First-principles data

Compound & Space group & Case & Functional & Remark & Result \\
\hline
hydrogenated amorphous silicon carbide (SiC:H) with 42% H (modelled as Si40C44H60) & - & one CO2 molecule, at one cell's bottleneck, in a ring of 9 Si and 9 C atoms, centred 1.19 Å from the nearest atom of the undisturbed glass, closest contact C to H 1.90 Å, at the transition state & r2SCAN+rVV10 & the glass is a bond-switching model; for the intact gas, which may also react with the glass & 7th largest harmonic wavenumber of the guest species with the host immobilized 210 cm⁻¹; 8th largest harmonic wavenumber of the guest species with the host immobilized 170 cm⁻¹ \\
aqueous [MoO2(HPO4)(OH)(H2O)2]⁻ & - & distorted octahedral, singlet, ligand bound by 1 phosphoryl O, protonated at phosphoryl O; ligand, in any protonation state: phosphate & B3LYP-D4/C-PCM with no outer waters & - & highest harmonic frequency 3802 cm⁻¹ \\
InGaZnO4 in the amorphous phase & - & O atom (bonded to 2 In and 2 Zn; 3.16 Å from the defect) at an O vacancy holding one H (charge +1; as H on metal; the missing O was bonded to 1 In, 1 Ga and 1 Zn; nearest metals Zn at 2.0 Å, Ga at 2.0 Å, In at 2.5 Å, Ga at 2.7 Å and Ga at 3.1 Å) & r2SCAN meta-GGA & such values missed their lab check; a learned potential made the glass; the sign means little, as η is near 1 & ¹⁷O quadrupole coupling C_Q (eQV_zz/h) 1.51 MHz; asymmetry parameter η of the electric field gradient tensor 0.92 \\
NiSi (nickel silicide) & Pnma & C substituting for Ni in an off-center position & r2SCAN meta-GGA & not checked against measurements & formation energy above that of the most favorable C site, at the Ni-rich extreme where the formation energy of a native defect falls to zero 1.25 eV; formation energy above that of the most favorable C site, at the Si-rich extreme where the formation energy of a native defect falls to zero 0.00 eV; relative formation energy of C (most stable site = 0) at chemical potentials midway between the two limits 0.00 eV \\
ZnO (zinc oxide) & P6_3mc & Cd solute atom at an Zn lattice site near the I2 SF on (0001), charge state 0 & HSE06 on r2SCAN geometries & not checked against measurements & ΔE_seg (site adjacent to the fault plane, nearest position, negative = segregation favored) -0.032 eV \\
CH2-bridged OSG (SiCOH) with CH2 at 25% of the bridging sites (modeled as Si32C16O48H32) & - & reaction Si-O + HCl → Si-Cl + H-O of one molecule with one Si-O bond, for one representative 1.62 Å Si–O bond, attacked Si coordinated by 4 O, leaving O by 2 Si, Si–O–Si angle 144° & r2SCAN+rVV10 & the glass is a bond-switching model; the attacked bond doesn't fully break & ZPE of the transition state minus that of the free gas and the empty glass 0.13 eV; ΔZPE of reaction (vs. free molecule + bare glass) 0.15 eV \\
OH-terminated amorphous HfO2 (6.7 OH nm⁻²) & - & reaction O-H* + BuCCH → O-(BuCCH·H)* (BuCCH = 1-hexyne), in-plane cell area 1.19 nm², pressure of the gas 10 Pa & transition-state theory on HSE06-D3(BJ)//r2SCAN+rVV10 & r2SCAN+rVV10 missed its lab check on sticking probabilities; a lower path may exist; one patch of a glass that a learned potential made & log10 of the site-normalized net reaction rate in s⁻¹ at 150 °C, with competing channels neglected -11.2; log10 of the site-normalized net reaction rate in s⁻¹ at 250 °C, with competing channels neglected -9.4; log10 of the site-normalized net reaction rate in s⁻¹ at 350 °C, with competing channels neglected -8.2; log10 of the site-normalized net reaction rate in s⁻¹ at 450 °C, with competing channels neglected -7.3 \\
gas-phase ion-pair dissociation e⁻ + SiH2Br2 → SiHBr2⁺ + H⁻ + e⁻ & - & - & PBE0-D3(BJ)//ωB97X-D3(BJ) & not checked against measurements & thermochemical threshold Eth(0 K) 10.72 eV \\
dissociation of adsorbed C6H6 into adsorbed cyclo[CCHCHCHCHCH] and adsorbed H on Ru(0001) & - & - & rev-vdW-DF2 & - & breaking C-H bond distance at the TS 1.66 Å; TS imaginary mode frequency with a frozen slab (absolute value) 842 cm⁻¹; Bader charge on the adsorbate in the transition state (net) -0.49 e; E_ZPE(TS) − E_ZPE(IS) -0.16 eV \\
BBB adspecies on the Al termination of Al3Ta(110) & - & - & rev-vdW-DF2 & - & shortest B–Al bond length between adsorbate and surface 2.05 Å; shortest B–Ta bond length between adsorbate and surface 2.26 Å; longest boron-boron bond length in the adsorbate 1.69 Å \\
individual Rh ad-atom on Rh(111) whose topmost layer has one in four atoms replaced by W & - & - & r2SCAN+rVV10 & this method missed its lab check on metal adatoms; the program warned about an electronic state; the slab's magnetism may be an artefact; the added element's arrangement is assumed & Eb of the adatom relative to the free atom (negative = bound) -5.189 eV \\
Pca2_1 Hf0.5Zr0.5O2 (100) slab in vacuum (4 cation layers) & - & polar c axis, alternating Hf/Zr planes, 2 × (O → 2 F) per 26 Å² surface cell on each side & r2SCAN on r2SCAN+rVV10 geometries & not checked against measurements & γ_surf (mean of both faces, relative to the crystal and free HF and H2O at 0 K) -1.24 J/m2; energy with respect to the bulk monoclinic (P21/c) phase and isolated HF and H2O molecules at 0 K -437.2 meV per cation; E(parent bulk) − E(monoclinic P21/c bulk) 54.6 meV per cation; ΔE_rxn per O exchanged for 2 F (clean-slab reference, HF consumed, H2O formed, negative if favored) -2.224 eV; vacuum-level shift on going from the negatively to the positively polarised face -0.03 eV \\
non-crystalline In–Ga–Zn oxide with [In]:[Ga]:[Zn] = 10:1:1 & - & Ga atom (neighbours O at 1.86, 1.87, 1.90, 2.00 and 2.12 Å; nearest metal In at 3.05 Å), quenched, defect-free, sample ID 1 & LAK ΔSCF on r2SCAN geometries & not checked against measurements; a learned potential made the glass & core-electron binding energy shift ΔCEBE of Ga 2p from the Ga mean in the defect-free film 0.00 eV \\
dissociative electron ionisation of an isolated TiF3(OH) molecule into TiF2(OH)⁺, atomic fluorine and 2 outgoing electrons & - & - & CCSD(T)//ωB97X-D3(BJ) & not checked against measurements & thermochemical threshold Eth(0 K) 14.42 eV \\
alpha-Al2O3 & - & substitutional carbon on the oxygen site, charge +3, spin 1/2, about C1 symmetry, nucleus: Al with 5 O at 1.76 to 2.07 Å and 1 C at 2.16 Å, 2.16 Å from the atom with the most spin & r2SCAN on HSE06 geometries & - & spin density integrated over the atom's Voronoi cell 0.036 electrons \\
gas-phase oxidative addition Ir(acac)(cod) + H2O → IrH(acac)(cod)(OH) & - & acac: acetylacetonate, cod: 1,5-cyclooctadiene & ωB97X-D3(BJ) & - & O–H distance in the product (broken bond) 2.44 Å; Mayer bond order (MBO) of the cleaved O–H bond in the product 0.00; r(Ir–O) for the bond formed in the product 2.00 Å; Mayer bond order of the new Ir-O bond in the product 0.90; r(Ir–H) for the bond formed in the product 1.55 Å; Mayer bond order of the new Ir-H bond in the product 0.87 \\
clean Si(100)-p(2×2) with buckled dimers & - & band of the symmetric C-H stretch of CH3 bonded to Si (3 modes per cell) at the reacting site after the step SiMe3(NMe2) → SiMe3* + NMe2*, lateral cell size 1.2 nm² & r2SCAN+rVV10 & not checked against measurements; this method's intensities are noisy on Si and Ge, and weak ones by twofold or more; the product may have lower forms & out-of-plane IR intensity per cell 4.1 km/mol \\
MoNCl* + H* → MoN* + HCl* on the Mo/N-terminated β-Mo2N(001) surface & - & - & rev-vdW-DF2 & this method puts whole depositions too far uphill & ΔrE for separately adsorbed species 2.61 eV \\
low-cristobalite SiO2(101) carrying 4.9 single silanol (≡Si–OH) sites per nm² & - & etch step (*O)3SiBr + H2O(g) → (*O)3Si(OH) + HBr(g) (H2O replacing Br), periodic slab with a lateral area of 1.63 nm² & RPBE//r2SCAN+rVV10 & r2SCAN+rVV10 missed its lab check on barriers; a higher saddle may lie on the way & activation barrier relative to the adsorbed reactants 1.20 eV; transition-state energy minus the sum of the isolated reactant energies 0.90 eV; reverse activation barrier with respect to the adsorbed final state 1.20 eV \\
vacant O site near the boundary between non-crystalline HfO2 and non-crystalline In3GaZn2O8 & - & 2.9 Å into the amorphous In3GaZn2O8 from interface 1, total charge +1, reaction: H in the O vacancy → the vacancy + H on a nearby anion & HISS + transition-state theory with a kT/h prefactor & one path at one site in one model; not checked against measurements & base-10 logarithm of the zero-point-corrected forward rate in s⁻¹ at 125 °C -4.2; base-10 logarithm of the zero-point-corrected forward rate in s⁻¹ at 400 °C 3.0 \\
a single Ir adatom on Ta(110) under 3% of biaxial tension & - & - & GGA-PBEsol & the same calculation in r2SCAN+rVV10 missed its lab check on metal adatoms & Eb of the adatom relative to the free atom (negative = bound) -8.990 eV \\
bare W(110) substrate & - & ordered monolayer of the alkyne C12H5F17 (R-C≡CH → RCC* + ½ H2, R = 1H,1H,2H,2H-perfluorodecyl), 1-molecule cell, 2.83 molecules/nm² & r2SCAN+rVV10 on rev-vdW-DF2 geometries & not checked against measurements & grafting energy per molecule from the vapour onto the ungrafted surface (favourable when negative) -4.89 eV; φ (uncoated substrate) 5.03 eV \\
surface reaction AlH(CH3)2Cl* + TiCl3* → Al(CH3)2Cl* + TiHCl3* on the Al-terminated γ-TiAl(110) surface & - & - & harmonic transition-state theory on optB88-vdW//rev-vdW-DF2 & the same calculation in rev-vdW-DF2 missed its lab check on barriers; the barrier may be far too high, as the path may not begin at the reactant's lowest pose; the path may not begin at the reactant's pose; no saddle, as the path falls straight to the products & common logarithm of the rate constant of the back reaction in s⁻¹ per site, at 300 °C and unit coverages 4.6 \\
clean C54 TiSi2(001) surface & - & surface Ti atom (bonded to 8 Si, and to O of the adsorbate; level with the adsorbate-free surface's top heavy atom) beside intact adsorbed EtOH, θ = 0.64 nm⁻² & r2SCAN ΔSCF on r2SCAN+rVV10 geometries & its lab check passed, but had no case like this; the thin slab distorts; the surface is metastable, as it has a lower form & titanium 2p3/2 core-electron binding energy shift (ΔCEBE) from the same level in the substrate 0.72 eV; Ti 2p3/2 core-level shift excluding final-state screening, relative to the same line of the substrate 1.06 eV; final-state term of ΔEB(Ti 2p3/2) relative to the substrate peak -0.34 eV \\